Calculated properties

potassium rubidium mercury phosphide (K3RbHgP2) in No. 160 | DFT (r2SCAN) | mass density 2.983 g/cm3 | mean nearest-neighbor separation 2.948 Å | a 5.699 Å | length of lattice vector c 27.62 Å | average distance from the Hg site to its 2 nearest neighbors 2.394 Å
Nb4Te5S3 in Cm | r²SCAN+rVV10 | mass density 6.194 g/cm3 | mean nearest-neighbor separation 2.595 Å | a 27.46 Å | cell length b 3.548 Å | length of lattice vector c 6.117 Å | conventional unit-cell parameter β 95.78 °
intermetallic Co2Ag2Ru3 in No. 8 | DFT-PBEsol | mass density 11.18 g/cm3 | mean nearest-neighbor separation 2.523 Å | a 9.272 Å | cell length b 2.661 Å | length of lattice vector c 7.667 Å | conventional unit-cell parameter β 90.88 °
vanadium molybdenum boride (VMoB3) in No. 38, Amm2 order with 39% unlike pairs | DFT (r2SCAN) | mass density 6.765 g/cm3 | mean nearest-neighbor separation 1.970 Å | a 6.057 Å | cell length b 3.110 Å | length of lattice vector c 18.70 Å
gold gallium phosphide (Au5GaP) in No. 123 | DFT (r2SCAN) | mass density 14.45 g/cm3 | mean nearest-neighbor separation 2.690 Å | a 4.249 Å | length of lattice vector c 6.910 Å | first-shell ⟨d⟩ at the Au site 2.795 Å
fcc argon in No. 225 | HSE06+D3 | mass density 1.520 g/cm3 | mean nearest-neighbor separation 3.952 Å | a 5.588 Å | average distance from the Ar site to its 12 nearest neighbors 3.952 Å [experimental value: density 1.771 g/cm³ (fcc, 0 K), a = 5.318 Å (cubic close packed, 20 K)]
MoSeTe3Ti in No. 187 | r²SCAN+rVV10 | mass density 6.623 g/cm3 | mean nearest-neighbor separation 2.702 Å | a 3.582 Å | length of lattice vector c 27.32 Å | average distance from the Ti site to its 6 nearest neighbors 2.675 Å
cesium rubidium magnesium iodide (CsRbMgI4) in No. 63 | hybrid DFT (HSE06) | mass density 3.880 g/cm3 | mean nearest-neighbor separation 3.170 Å | a 8.307 Å | cell length b 18.61 Å | length of lattice vector c 8.309 Å
cesium mercury scandium chloride (CsHgScCl6) in No. 149 | hybrid DFT (HSE06) | mass density 3.157 g/cm3 | mean nearest-neighbor separation 2.638 Å | a 6.826 Å | length of lattice vector c 7.705 Å | average distance from the Sc site to its 6 nearest neighbors 2.505 Å
C10H6I6N2O2 in P-1 | rVV10 | mass density 3.387 g/cm3 | mean nearest-neighbor separation 1.420 Å | a 6.433 Å | cell length b 6.608 Å | length of lattice vector c 11.31 Å | first-shell ⟨d⟩ at the I site 2.212 Å
Al3BP4 in R3m | hybrid DFT (HSE06) | mass density 2.452 g/cm3 | mean nearest-neighbor separation 2.215 Å | a 3.704 Å | length of lattice vector c 36.87 Å | first-shell ⟨d⟩ at the P site 2.276 Å
dicobalt boride (Co2B) in No. 194 | DFT (r2SCAN) | mass density 7.872 g/cm3 | mean nearest-neighbor separation 2.016 Å | a 2.581 Å | length of lattice vector c 9.411 Å | average distance from the Co site to its 3 nearest neighbors 2.016 Å [experimental value: Co2B (I4/mcm): density 8100 kg/m³]